* rhombohedral Ba2Ni2Ga (No. 166): r²SCAN+rVV10 real relative permittivity (n² − k²) at 633 nm 0.16, imaginary part of the dielectric constant at a wavelength of 633 nm 12
* cubic EuHg (No. 221): DFT (r2SCAN) real relative permittivity (n² − k²) at 633 nm -5.6, imaginary part of the dielectric constant at a wavelength of 633 nm 12
* Sc5Ni2Si (I4/mcm): DFT (r2SCAN) real relative permittivity (n² − k²) at 633 nm -3.2, imaginary part of the dielectric constant at a wavelength of 633 nm 17
* cubic NiCu7 (No. 225): DFT (r2SCAN) real relative permittivity (n² − k²) at 633 nm -14, imaginary part of the dielectric constant at a wavelength of 633 nm 15
* monoclinic TiTaTe4 (No. 12): r²SCAN+rVV10 real relative permittivity (n² − k²) at 633 nm 3.4, imaginary part of the dielectric constant at a wavelength of 633 nm 6.2
* rhombohedral Ba3RhPt6B2 (No. 166): DFT (r2SCAN) real relative permittivity (n² − k²) at 633 nm -0.10, imaginary part of the dielectric constant at a wavelength of 633 nm 16
* orthorhombic Y3Zn3Ga8 (No. 71): DFT (r2SCAN) real relative permittivity (n² − k²) at 633 nm -0.93, imaginary part of the dielectric constant at a wavelength of 633 nm 28
* Pd8AgSi2 (Immm): DFT (r2SCAN) real relative permittivity (n² − k²) at 633 nm -9.9, imaginary part of the dielectric constant at a wavelength of 633 nm 20
* orthorhombic W5Ir6Pt (No. 71): DFT (r2SCAN) real relative permittivity (n² − k²) at 633 nm -0.38, imaginary part of the dielectric constant at a wavelength of 633 nm 38
* tetragonal LaNi2Ga2 (No. 139): DFT (r2SCAN) real relative permittivity (n² − k²) at 633 nm -3.4, imaginary part of the dielectric constant at a wavelength of 633 nm 11
* Pd6AgSn (P4/mmm): DFT (r2SCAN) real relative permittivity (n² − k²) at 633 nm -7.8, imaginary part of the dielectric constant at a wavelength of 633 nm 19
* orthorhombic Eu2SnS4 (No. 55): r²SCAN+rVV10 real relative permittivity (n² − k²) at 633 nm 7.0, imaginary part of the dielectric constant at a wavelength of 633 nm 1.2
* Y3NiHg2In3 (P-62m): DFT (r2SCAN) real relative permittivity (n² − k²) at 633 nm -2.3, imaginary part of the dielectric constant at a wavelength of 633 nm 15
* tetragonal Ti2Ir3Zn (No. 123): DFT (r2SCAN) real relative permittivity (n² − k²) at 633 nm 8.4, imaginary part of the dielectric constant at a wavelength of 633 nm 23
* orthorhombic Sr3Pt4Ga4 (No. 71): DFT (r2SCAN) real relative permittivity (n² − k²) at 633 nm -7.0, imaginary part of the dielectric constant at a wavelength of 633 nm 14
* hexagonal TbHg3 (No. 194): DFT (r2SCAN) real relative permittivity (n² − k²) at 633 nm -13, imaginary part of the dielectric constant at a wavelength of 633 nm 14
* tetragonal Sr2IrPt3Si4 (No. 115): DFT (r2SCAN) real relative permittivity (n² − k²) at 633 nm -6.0, imaginary part of the dielectric constant at a wavelength of 633 nm 16
* monoclinic CuAg8 (No. 12): DFT (r2SCAN) real relative permittivity (n² − k²) at 633 nm -16, imaginary part of the dielectric constant at a wavelength of 633 nm 1.3
* orthorhombic MoRuRhPt (No. 47): DFT (r2SCAN) real relative permittivity (n² − k²) at 633 nm -7.1, imaginary part of the dielectric constant at a wavelength of 633 nm 49
* orthorhombic Y2PdAg3 (No. 25): DFT (r2SCAN) real relative permittivity (n² − k²) at 633 nm -9.5, imaginary part of the dielectric constant at a wavelength of 633 nm 9.6
* hexagonal Sc3Mg3Pd2Au (No. 189): DFT (r2SCAN) real relative permittivity (n² − k²) at 633 nm -12, imaginary part of the dielectric constant at a wavelength of 633 nm 14
* monoclinic Zr2Au6In (No. 12): DFT (r2SCAN) real relative permittivity (n² − k²) at 633 nm 3.1, imaginary part of the dielectric constant at a wavelength of 633 nm 23
* Hf4Ir3Pd (Pm): DFT (r2SCAN) real relative permittivity (n² − k²) at 633 nm 7.0, imaginary part of the dielectric constant at a wavelength of 633 nm 15
* tetragonal Ca2Rh5B2Bi (No. 127): DFT (r2SCAN) real relative permittivity (n² − k²) at 633 nm 0.95, imaginary part of the dielectric constant at a wavelength of 633 nm 20
* hexagonal Ti4InC2Te (No. 187): DFT (r2SCAN) real relative permittivity (n² − k²) at 633 nm 1.1, imaginary part of the dielectric constant at a wavelength of 633 nm 19
* cubic PtInBi (No. 216): DFT (r2SCAN) real relative permittivity (n² − k²) at 633 nm -2.1, imaginary part of the dielectric constant at a wavelength of 633 nm 22
* tetragonal Ba2Ir3PdSb4 (No. 115): DFT (r2SCAN) real relative permittivity (n² − k²) at 633 nm -2.4, imaginary part of the dielectric constant at a wavelength of 633 nm 8.5
* monoclinic SrAuSn2 (No. 11): DFT (r2SCAN) real relative permittivity (n² − k²) at 633 nm 2.5, imaginary part of the dielectric constant at a wavelength of 633 nm 16
* tetragonal ScTiIr2 (No. 123): DFT (r2SCAN) real relative permittivity (n² − k²) at 633 nm 2.0, imaginary part of the dielectric constant at a wavelength of 633 nm 18
* monoclinic TiTa5C6 (No. 12): DFT (r2SCAN) real relative permittivity (n² − k²) at 633 nm -5.5, imaginary part of the dielectric constant at a wavelength of 633 nm 8.7
* YCuGe2 (P21/m): DFT (r2SCAN) real relative permittivity (n² − k²) at 633 nm 2.4, imaginary part of the dielectric constant at a wavelength of 633 nm 27
* tetragonal YRh5InAs2 (No. 123): DFT (r2SCAN) real relative permittivity (n² − k²) at 633 nm -7.1, imaginary part of the dielectric constant at a wavelength of 633 nm 25